Simulation summary

Formula, Space group, System, Functional, Remark, Result
intermetallic ScTiPd4Al2, P4/mmm, -, MACE-MPA-0 (machine-learned potential), -, bulk modulus K 130 GPa
Au1 S2 Sb1, Cm, -, PET-MAD-S 1.6+D3(BJ) (machine-learned potential), -, bulk modulus K 41 GPa
rhenium telluride ReTe2, P-6m2, -, DFT-HSE06, doubtful: it includes the strain energy of another functional's geometry, formation enthalpy 0.15 eV per atom
TiPt3S3Se5, Pm, -, DFT (LDA), doubtful: the gap is so narrow that the bands may be crossed or inverted, "computed direct gap E_g,dir 0.186 eV"
magnesium scandium niobium oxide Mg2ScNbO6, Fm-3m, -, BEEF-vdW, -, lowest ω_opt(Γ) (< 0 if imaginary) -309.9 cm⁻¹
Br1 I2 Li2 Na1, I4/mmm, -, DFT-r2SCAN, -, volume per atom 27.1 Å^3/atom
intermetallic W2Ir3Zn, P4/mmm, -, DFT (LDA), -, formation enthalpy -0.34 eV per atom
OsPdAs, F-43m, -, optB88-vdW, -, volume per atom 16.6 Å^3/atom
Au3 F2 S1, Immm, under uniaxial strain of +0.8% in the [100] direction, vdW-DF2, -, volume per atom 19.1 Å^3/atom
Sc3MgAg2, P4/mmm, -, DFT-HSE06, -, second-order elastic constant C33 72.28 GPa; second-order elastic constant C44 55.92 GPa; VRH Poisson's ratio 0.278; longitudinal acoustic velocity (polycrystalline average) 4.810 km/s; transverse acoustic velocity v_T in polycrystalline form 2.668 km/s; Debye temperature from elastic constants 318.9 K
Ba1 Hf1 O8 Sb2, C2/m, -, HLE17, -, m_e* 0.65 m_0
Cu3Au-type Pt3Ni, -, -, DFT-r2SCAN, without LO-TO splitting, highest-frequency Γ mode without LO–TO splitting 201 cm⁻¹
Fe2 Ga3 Mn3 Ni3 Ru1, Imm2, -, DFT-PBEsol, -, bulk modulus K 210 GPa
strontium lead tin oxide SrPbSn2O6, R3, "+1.6% strain along the [0001] axis, no transverse cell relaxation", DFT-HSE06, -, computed bandgap energy 3.69 eV
indium aluminum sulfide InAlS2, C2/c, -, DFT-PBEsol, -, transverse acoustic velocity v_T in polycrystalline form 1.781 km/s; Debye temperature from elastic constants 207.3 K
Cs5 F4 Fr1 H2, C2/m, -, r²SCAN+D3(BJ)-ATM, -, computed bandgap energy 3.53 eV
C5 Si4 Zr1, I-4, -, DFT-r2SCAN, -, hole eff. mass (directional harmonic avg.) 1.290 m_0
Nb3WO8, Pm-3m, -, DFT-PBEsol, without LO-TO splitting, highest-frequency Γ mode without LO–TO splitting 552 cm⁻¹
intermetallic TiCu3, P4/mmm, -, DFT (LDA), -, DOS within ~0.2 eV of E_F 0.735 states/eV per atom; Fermi velocity averaged over the Fermi surface 4.085 10⁵ m/s
F3 I1, Cmc2_1, P = 2 GPa, rVV10, -, longest F bond length in the first coordination shell 2.510 angstrom; dilatation ΔV/V -8.110 %
intermetallic SrPtNi, Imma, -, HISS, -, DOS within ~0.2 eV of E_F 0.362 states/eV per atom
cesium sodium magnesium antimonide CsNaMg2Sb2, P4mm, -, DFT-r2SCAN, -, unit-cell edge length a 4.744 angstrom; lattice parameter c 9.249 angstrom; ρ_calc 3.574 g cm⁻³; average nearest-neighbor distance 3.131 angstrom; mean separation ⟨d⟩ between antimony and its 4 closest neighbors 2.913 angstrom
Ge4SeTe3, Cmmm, -, DFT-PBEsol, -, bulk modulus K 58 GPa
Al1 B1 Ga1 P3, Imm2, -, DFT-PBEsol, -, bulk modulus K 104 GPa
SrPbO3, R-3, -, r²SCAN+rVV10, doubtful, hole eff. mass (directional harmonic avg.) 2.167 m_0
C1 Ge1 Si1, Imm2, "+3% strain along the [100] axis, no transverse cell relaxation", HSE12, doubtful, "computed direct gap E_g,dir 0.688 eV"
strontium copper germanide SrCuGe, P6_3/mmc, -, PET-OMAD-S (machine-learned potential), -, formation enthalpy -0.43 eV per atom
calcium platinum tungsten oxide CaPtWO6, P312, -, MN15-L, doubtful, m_e* 3.77 m_0
cesium mercury iodide Cs2HgI, Cmcm, with the lattice vectors of Cs2HgBr, DFT-HSE06, -, computed bandgap energy 0.00 eV
strontium silver oxide SrAgO2, C2/m, -, DFT-PBEsol, doubtful, static ε_r 19.1
Ag2 Hg1 S3 Se1 Si1, Cm, -, B1WC, -, computed bandgap energy 1.32 eV
magnesium cadmium tungsten nitride MgCd2WN4, I-42m, -, DFT-PBEsol, -, zero-frequency electronic refractive index (directional average) 2.543; birefringence Δn (n_e − n_o) 0.161